When Cd₂Zn₄S₂TeSe₃ in No. 5 is calculated with MACE-MPA-0+D3(BJ) (machine-learned potential), the ΔHf is -0.62 eV atom⁻¹.
When Ga₇AlN₅As₃ in No. 156 is calculated with HSEsol, the cell volume per atom is 14.7 A^3/atom.
We ran WC on digallium tritelluride in No. 109 (in the In₂Te₃ lattice) and found that its theoretical smallest valence-to-conduction band gap at the same k-point is 0.958 eV.
We ran PET-OMAD-S (machine-learned potential) on the cesium sodium sulfide CsNaS in No. 166 (remark: without LO-TO splitting) and found that its highest Γ-point phonon frequency is 224 cm-1.
When Rh₃NiGa₂ intermetallic in No. 164 is calculated with HISS, the bulk modulus B0 is 218 GPa.
We ran PBEsol on magnesium hafnate in No. 155 and found that its single-crystal elastic constant C33 is 373.3 GPa, its single-crystal elastic constant C44 is 94.07 GPa, its ν_VRH is 0.262, its isotropic aggregate VP is 6.269 km s⁻¹, its vt (polycrystal) is 3.560 km s⁻¹ and its Debye temperature from elastic constants is 513.9 K.
When VS in Pnma (+1% biaxial strain in the (001) plane) is calculated with vdW-DF2, the DOS within ~0.2 eV of EF is 0.761 states/eV per atom, the energy relative to the unstrained structure is 1.237 meV atom⁻¹ and the mean in-plane stress σ∥ (positive = tensile) is 1.826 GPa.
We ran PET-OMat-S (machine-learned potential) on ZrFeIrIn intermetallic in No. 216 and found that its lowest zone-center optical phonon frequency (negative if imaginary) is 157.3 cm-1.
When Li2H4O2BrI in Pmm2 (+0.5% uniaxial strain along [001]) is calculated with LDA, the lowest zone-center optical phonon frequency (negative if imaginary) is 49.90 cm-1, the orientationally averaged electronic relative permittivity εr,∞ is 3.410 and the static refractive index n(0) averaged over directions is 1.847.
When AlSb2O4Br in P4/mmm is calculated with HSE06, the cell volume per atom is 14.4 A^3/atom.
We ran optB88-vdW on Na2InGaS4 in I-4 and found that its hole conductivity effective mass (directional harmonic mean) is 0.659 m_0.
When the scandium bismuth sulfide ScBiS₃ in No. 161 (under uniaxial strain of +1.6% in the [1-100] direction) is calculated with r2SCAN, the cell volume per atom is 24.1 A^3/atom.
We ran OFR2 on the hafnium palladium nitride Hf₂PdN in No. 160 and found that its cell volume per atom is 14.8 A^3/atom.
When the cesium rubidium lithium bromide CsRbLi₂Br₄ in No. 38 is calculated with rSCAN (remark: doubtful: it includes the strain energy of another functional's geometry), the ΔHf is -1.96 eV atom⁻¹.
When BaPdAgSnGe in Imm2 is calculated with PBEsol, the DOS within ~0.2 eV of EF is 0.543 states/eV per atom.
When Pt₂Pd₂Mg intermetallic in No. 71 is calculated with HSE12, the theoretical bandgap is 0.00 eV.